Within HSE06 on r2SCAN geometries, an In atom (bonded to 4 O; to 5 O without the defect; 2.32 Å from the defect) at an O vacancy (charge +2; the missing O was bonded to 2 In and 1 Ga; nearest metals In at 2.1 Å, In at 2.3 Å, Ga at 2.7 Å, Ga at 3.3 Å and Ga at 3.9 Å) in amorphous InGaZnO4 of low density (4.75 g/cm³) (remark: such values missed their lab check, which had only other elements; a learned potential made the glass) is found to have a quadrupole coupling C_Q of ¹¹⁵In of -323 MHz.